Simulation summary

r2SCAN+rVV10 gives P63/mmc MnSb(10-11) on P63mc MgTe(10-10) a smallest cross-interface atomic separation of 2.64 Å and an interface dipole (ID) of -1.06 eV.

DFT-r2SCAN gives HfTaC2 in Fd-3m a formation enthalpy of -0.93 eV/atom.

HSE06 + spin-orbit coupling predicts that the InxAl1−xAs (x = 0.75)/In0.1875Al0.8125As0.25Sb0.75 heterojunction on a (001) In0.875Al0.125As substrate has an E_c(In0.1875Al0.8125As0.25Sb0.75) - E_c(In0.75Al0.25As) of 1.01 eV, an E_v(In0.75Al0.25As) - E_v(In0.1875Al0.8125As0.25Sb0.75) of -0.335 eV, a calculated E_g(In0.75Al0.25As) of 0.766 eV and a calculated E_g(In0.1875Al0.8125As0.25Sb0.75) of 1.44 eV.

r2SCAN+rVV10 predicts that GeO2(10-10) [P3121]/PbZrO3(011) [Pbam] has a work of separation per unit area of 1.92 J/m2, a smallest cross-interface atomic separation of 1.72 Å and an interface dipole (ID) of 1.07 eV.

r2SCAN+rVV10 with HSE06 band edges predicts that the ScB2(11-20) [P6/mmm]/MgS(100) [Fm-3m] interface (remark: this method failed a lab check: a barrier's change between two metals on one substrate) has an E_c − E_F at the interface of 1.78 eV and an E_F − E_v at the interface of 2.06 eV.

an estimate of the branch point (r2SCAN) gives PbHg3CdZn4Sn3O16 in P1 an E_BP − E_VBM of 2.17 eV.

r2SCAN+rVV10 predicts that F-43m CdS(110) on Fm-3m Li2S(110) has a work of separation per unit area of 1.19 J/m2, a smallest cross-interface atomic separation of 2.42 Å and an interface dipole (ID) of 0.958 eV.

r2SCAN+rVV10 gives AgAlSe2(101) [I-42d]/CuAlTe2(110) [I-42d] a work of separation per unit area of 0.362 J/m2, a smallest cross-interface atomic separation of 2.42 Å and an interface dipole (ID) of 0.118 eV.

DFT-r2SCAN predicts that TaOs4Al3 in I4/mmm has a formation enthalpy of -0.55 eV/atom.

DFT-HSE06 gives ordered Hg0.25Cd0.5Zn0.25S in Pmn21 a calculated band gap of 1.90 eV.

r2SCAN+rVV10 gives monolayer HfS2 in contact with RhTe2 an energy per unit area to separate the interface into unrelaxed slabs of 0.268 J/m2, a sheet-to-surface distance of 3.36 Å, a contact work function of 5.18 eV and a VL shift on addition of the two-dimensional layer of 0.0406 eV.

r2SCAN+rVV10 predicts that P-3m1 Ag2F(01-11) on P42/mnm SnO2(100) (remark: this method failed a lab check: work of separation) has a work of separation per unit area of 1.06 J/m2.

DFT-r2SCAN gives CdIn3GeN5 in C2221 a B_0 of 148 GPa.

r2SCAN+rVV10 predicts that TiSe2(0001) [P-3m1]/Co2B(110) [I4/mcm] has a work of separation per unit area of 1.75 J/m2, a smallest cross-interface atomic separation of 2.38 Å and a contact potential of 0.713 eV.

r2SCAN+rVV10 predicts that BaSnO3(100) [Pm-3m]/HfO2(001) [P42/nmc] has a work of separation per unit area of 1.36 J/m2, a smallest cross-interface atomic separation of 2.02 Å and an interface dipole (ID) of -1.27 eV.

DFT-r2SCAN predicts that LaYScAlO6 in P42/n has a strain ε of the best symmetry-retaining coincidence lattice with Si(001) of 0.9 %, a minimum matching area on Si(001) within 2% lattice mismatch of 59 Å², an in-plane strain for the best simple symmetry-conserving match to the silicon (001) substrate of 0.9 % and an ε_misfit on Si(001) (best simple lattice match) of 0.9 %.